MgZn2CoF8 [P-1] / MACE-MPA-0 (machine-learned potential) / modulus of rigidity (Hill average) 40.99 GPa / Young's modulus E in the Hill approximation 107.5 GPa / largest normal-mode wavenumber at the simulation cell's Brillouin-zone center 475.1 1/cm / ΔH_mix relative to Mg3CoF8 (C2/m) and Zn3CoF8 (C2/m) 1.882 meV/atom / VRH Poisson's ratio 0.312 / aggregate compressional wave velocity V_P 5.981 km/s
ordered Zr2Ta0.5Nb0.5Si2 [P4/m] / SevenNet-l3i5 (machine-learned potential) / modulus of rigidity (Hill average) 70.59 GPa / Young's modulus E in the Hill approximation 183.1 GPa / largest normal-mode wavenumber at the simulation cell's Brillouin-zone center 422.2 1/cm / ΔH_mix relative to Zr2TaSi2 (P4/mbm) and Zr2NbSi2 (P4/mbm) 0.322 meV/atom / VRH Poisson's ratio 0.297 / aggregate compressional wave velocity V_P 5.905 km/s
ordered In0.125Ga0.125Al0.75Sb [Cm] / PET-OMAD-S (machine-learned potential) / modulus of rigidity (Hill average) 25.63 GPa / Young's modulus E in the Hill approximation 65.84 GPa / largest normal-mode wavenumber at the simulation cell's Brillouin-zone center 320.5 1/cm / ΔH_mix relative to InAl3Sb4 (P3m1) and GaAl3Sb4 (P3m1) -0.365 meV/atom / VRH Poisson's ratio 0.284 / empirically estimated Vickers hardness 3.871 GPa
ordered In0.25Al0.5Ga0.25P0.75As0.25 [Pm] / PET-OMat-S (machine-learned potential) / modulus of rigidity (Hill average) 40.04 GPa / Young's modulus E in the Hill approximation 101.0 GPa / ΔH_mix relative to InGa3P3As (Pm) and InAl3P3As (Pm) -3.127 meV/atom / VRH Poisson's ratio 0.261 / empirically estimated Vickers hardness 6.046 GPa / aggregate compressional wave velocity V_P 5.786 km/s